{"formula": "MoCl4/N2H4 thermal ALD process for Mo on Mo(111)", "case": "doses: 10 Pa for 2 s then 100 Pa for 10 s, with 5 s purges", "xc": "a mean-field microkinetic model on rev-vdW-DF2 (worse than guessing on published processes)", "remark": "this model missed its lab check; saturation is unsure, as dense layers rebuild the surface; self-limited growth", "net Mo atom uptake per ALD cycle at 300 °C [atoms/nm²]": 0.16, "net Mo atom uptake per ALD cycle at 400 °C [atoms/nm²]": 0.79}